Calculated properties

TM run on AuSbOS (No. 4), neutral S monovacancy (3-fold site), simulation box of 32 atoms finished: calculated maximum gap around the Fermi energy = 1.433 eV, calculated electronic gap between occupied and empty levels = 1.433 eV
PBEsol run on inverse Heusler Fe2CoGe, Li on the Ge site, 1 of 8 replaced (remark: doubtful) finished: net μ_spin per cell = 38.69 Bohr magnetons
HSE06 run on magnesium telluride (MgTe) (No. 216) finished: unit cell dimension a = 6.464 Å; vs experiment: a = 6.42 Å (zincblende)
HSE06 run on TlMo2O2Cl7 (No. 59), neutral Cl monovacancy (site 1 of 3), simulation box of 24 atoms finished: calculated electronic gap between occupied and empty levels = 0.630 eV, net μ_spin per cell = 3 Bohr magnetons, highest spin magnetic moment among all atomic sites = 0.867 Bohr magnetons
DSH run on Al2BP2As (P3m1) finished: calculated maximum gap around the Fermi energy = 1.861 eV, calculated electronic gap between occupied and empty levels = 1.861 eV
HLE17 run on TiMo3C2N2 (No. 156), neutral Mo monovacancy (site 1 of 3), simulation box of 32 atoms (remark: doubtful) finished: net μ_spin per cell = 6.05 Bohr magnetons
PBEsol run on åkermanite (dicalcium magnesium disilicate), Cu on the Mg site, 1 of 4 replaced finished: net μ_spin per cell = 1 Bohr magnetons, highest spin magnetic moment among all atomic sites = 0.623 Bohr magnetons
r2SCAN run on InAuZrTe3 (Cmcm) finished: calculated band gap Eg = 0.0 eV
HSE06 run on Ir-Zn compound IrZn8, (100)-oriented film, approximately 8 Å thick, {110} in cubic notation, with cadmium replacing the outermost zinc finished: calculated band gap Eg = 0.0 eV
LDA run on tellurium tetraiodide (TeI4) (No. 2), S on the I site (1-fold site), 1 of 24 replaced (remark: doubtful: it includes the strain energy of another functional's geometry) finished: ΔE_sub = 1.7 eV
r2SCAN run on Al4PAs2Sb (No. 38), neutral antisite P on the Al sublattice (next to 2 As and 2 P), simulation box of 32 atoms finished: calculated maximum gap around the Fermi energy = 0.572 eV, calculated electronic gap between occupied and empty levels = 0.572 eV
PBEsol run on 2H-germanium finished: power reflection coefficient at 589 nm = 47.42 %, refractive index at 589 nm = 5.027, imaginary part of the refractive index at 589 nm = 1.385, refractive index at 193 nm = 0.851, imaginary part of the refractive index at 193 nm = 2.482, absorption edge at α = 10 μm⁻¹ = 1.522 eV; vs experiment: Ge (diamond, Fd-3m): refractive index 4 (298 K)